Calculated properties

Ti-Fe-Pt compound Ti2Fe3Pt4 in C2/m, (001) surface, film thickness 23.0 Å | GGA-PBEsol | average nearest-neighbor distance 2.628 angstrom | film thickness measured between the outermost atomic centers 21.84 angstrom | shortest interatomic distance 2.539 angstrom
Ir-Pd-Ga compound Ir2PdGa3 in P4/mmm, (110) surface, film thickness 8.2 Å | r²SCAN | average nearest-neighbor distance 2.569 angstrom | film thickness measured between the outermost atomic centers 6.850 angstrom | shortest interatomic distance 2.499 angstrom
La-Cu compound LaCu2, (110) film, ca. 13 Å thick, outermost copper exchanged for germanium | GGA-PBEsol | average nearest-neighbor distance 2.607 angstrom | thickness t measured between outermost atomic centres 11.29 angstrom | nearest-neighbor distance between a substituted site and the rest of the film 2.385 angstrom
SbAt3 in R-3, sheet, 2 layers thick | rVV10 | average nearest-neighbor distance 3.155 angstrom | thickness t measured between outermost atomic centres 10.73 angstrom | average layer-to-layer distance 6.986 angstrom
Ca-La compound Ca3La4, (101) film, ~11 Å thick ({771} of the parent cubic lattice), outermost Ca replaced by Sr | GGA-PBEsol | average nearest-neighbor distance 3.536 angstrom | thickness t measured between outermost atomic centres 10.08 angstrom | nearest-neighbor distance between a substituted site and the rest of the film 3.782 angstrom
manganese nickel gold nitride Mn4NiAuN2 in P-6m2, (11-20) surface, film thickness 4.2 Å | GGA-PBEsol (remark: doubtful) | average nearest-neighbor distance 2.029 angstrom | film thickness measured between the outermost atomic centers 2.937 angstrom | shortest interatomic distance 1.869 angstrom
eta-TiNi3 in P63/mmc, (0001) surface, 18.5 Å film | r²SCAN | average nearest-neighbor distance 2.467 angstrom | film thickness measured between the outermost atomic centers 16.42 angstrom | shortest interatomic distance 2.419 angstrom
Sc5PSe4 in I4/m, (100) surface, film thickness 12.8 Å | r²SCAN | average nearest-neighbor distance 2.602 angstrom | film thickness measured between the outermost atomic centers 12.39 angstrom | shortest interatomic distance 2.530 angstrom